DFT results

Q: What does TASK give for Pb3PdO4 [I4/mmm]?
A: The onset energy of strong light absorption (abs. coeff. 10/μm) is 1.881 eV, the power reflection coefficient at 589 nm is 36.99 %, the real refractive index (589 nm) is 3.919, the extinction coefficient k at 589 nm is 0.826, the real refractive index (193 nm) is 1.954 and the extinction coefficient k at 193 nm is 1.673.

Task: estimate the r²SCAN result for a monoclinic GeO8Sc4(100) slab [C2/m, monoclinic] (10.1 Å thick film).
Answer: EA 4.19 eV

Q: What does GGA-PBEsol give for SrCa3Zn2 [P4mm]?
A: The density of states N(E) averaged over approximately E_F ± 0.2 eV is 0.779 states/eV per atom, the G_H is 16.02 GPa, the Young's modulus (Voigt–Reuss–Hill average) is 39.53 GPa, the elastic modulus C11 is 50.20 GPa, the elastic modulus C12 is 10.08 GPa and the elastic modulus C13 is 16.87 GPa.

Task: estimate the r²SCAN result for cobalt incorporated on the nickel sublattice in orthorhombic RuRh2NiAl4 intermetallic [Amm2, orthorhombic] (1 out of 4).
Answer: energy of substitution 0.21 eV

Task: estimate the r²SCAN result for the (010) surface of Pt5NiGe4 [Amm2] (3.5 Å film).
Answer: γ_surf 0.89 J m⁻²

Task: estimate the GAM result for Ga substituting for Cu in stannite Cu2ZnGeS4 [I-42m] (1 in 10) (remark: doubtful: it includes the strain energy of another functional's geometry).
Answer: energy of substitution 1.27 eV

Q: What does HSE give for Fe substituting for Nb in A15 Nb3Al [Pm-3n] (1 in 24)?
A: The density of states N(E) averaged over approximately E_F ± 0.4 eV is 0.852 states/eV per atom.

Q: What does r²SCAN give for RuPdGa2 [Cmmm]?
A: The cell parameter a is 4.325 Å, the cell parameter along the b axis is 4.326 Å, the unit cell dimension c is 5.970 Å, the D_calc is 10.31 g/cm³, the nearest-neighbor distance averaged over all atoms is 2.604 Å and the average bond length from Ga to its 14 closest atoms is 2.802 Å.